VCrB (Ima2) | WC | density of states within about 0.4 eV of the Fermi level: 0.666 states/eV per atom
ZrSe (Pnma), on the lattice of TiSe | DFT-PBEsol | density of states within about 0.4 eV of the Fermi level: 0.365 states/eV per atom
rhombohedral ordered Ge0.5Si5.5C (R3m, No. 160), -0.8% uniaxial strain along [0001] | GFN1-xTB (tight binding) | density of states within about 0.4 eV of the Fermi level: 0.119 states/eV per atom
orthorhombic intermetallic Ti2Al5Ag (Amm2, No. 38) | DFT-HSE06 | density of states within about 0.4 eV of the Fermi level: 0.292 states/eV per atom | spin polarisation near the Fermi level: -7.54 % | highest zone-centre vibration of the computed cell: 359.9 cm⁻¹ | largest spin moment on one atom: 0.586 μB | energy of mixing from TiAg3 and TiAl3 in the P63/mmc structure: -46.56 meV/atom
pyrite-type RuO2 | rev-vdW-DF2 | density of states within about 0.4 eV of the Fermi level: 0.568 states/eV per atom
orthorhombic intermetallic ZrZnAlIn (Pmmm, No. 47) | DFT-HSE06 | density of states within about 0.4 eV of the Fermi level: 0.219 states/eV per atom | highest zone-centre vibration of the computed cell: 309.0 cm⁻¹ | energy of mixing from ZrZnAl2 and ZrZnIn2 in the P4/mmm structure: 24.64 meV/atom
TiGe (Cmcm) | DFT-PBEsol | density of states within about 0.4 eV of the Fermi level: 0.656 states/eV per atom | highest zone-centre vibration of the computed cell: 320.3 cm⁻¹
monoclinic ordered Mg0.5Cd0.5Ge2 (P2/m, No. 10) | DFT (LDA) | density of states within about 0.4 eV of the Fermi level: 0.279 states/eV per atom | energy of mixing from MgGe2 and CdGe2 in the R-3m structure: 4.540 meV/atom
W2Ti2S7Se (P3m1), -1.5% biaxial strain in the (0001) plane | rVV10 | density of states within about 0.4 eV of the Fermi level: 0.300 states/eV per atom | energy relative to the unstrained cell: 6.352 meV/atom | mean in-plane stress, positive in tension: -3.519 GPa
trigonal In2Al4N3As3 (P3m1, No. 156) | N12 | density of states within about 0.4 eV of the Fermi level: 0.071 states/eV per atom
monoclinic Sn2TaSe4Te2 (C2/m, No. 12) | DFT-r2SCAN | density of states within about 0.4 eV of the Fermi level: 0.356 states/eV per atom
monoclinic intermetallic Y2ZrScSn4 (Cm, No. 8) | HSE03 | density of states within about 0.4 eV of the Fermi level: 0.419 states/eV per atom | highest zone-centre vibration of the computed cell: 208.3 cm⁻¹ | energy of mixing from YScSn2 and YZrSn2 in the Amm2 structure: -3.270 meV/atom
monoclinic W2OF8 (C2/m, No. 12), +3.6% biaxial strain in the (001) plane | rVV10 | density of states within about 0.4 eV of the Fermi level: 0.491 states/eV per atom | energy relative to the unstrained cell: 2.456 meV/atom | mean in-plane stress, positive in tension: 0.618 GPa
tetragonal intermetallic V2MoMn (P4/mmm, No. 123) | DFT-PBEsol | density of states within about 0.4 eV of the Fermi level: 0.678 states/eV per atom | highest zone-centre vibration of the computed cell: 342.0 cm⁻¹
monoclinic zirconium hafnium niobium selenide Zr2HfNbSe8 (C2/m, No. 12), +1% biaxial strain in the (100) plane | optB86b-vdW | density of states within about 0.4 eV of the Fermi level: 0.364 states/eV per atom
tetragonal intermetallic TaNbIr4Al6 (I4/mmm, No. 139) | r2SCAN+rVV10 | density of states within about 0.4 eV of the Fermi level: 0.232 states/eV per atom